HfTiO4 (space group C2/m) by DFT-PBEsol → minimum first-shell distance around Ti 1.929 Å, distance from titanium to the furthest atom in its first coordination sphere 1.981 Å